DFT results

With r2SCAN+U+rVV10 shifted to the HSE06 gap, we obtain for MgFe₂Cl₈ in C2/m a n_∞ of 1.83, an ε_∞ of 3.34, a n(589 nm) of 1.90, a double refraction at long wavelengths of 0.135, a Δn(589 nm) of 0.179 and a reciprocal dispersive power of 13.
With HSE06 hybrid DFT, we obtain for TlPrTe₂ in R3̄m (remark: 4f levels left out) a calculated minimum direct energy gap of 1.81 eV, a bandgap calculated with spin–orbit coupling (SOC) of 0.84 eV and a calculated minimum direct band gap with spin-orbit coupling of 1.64 eV.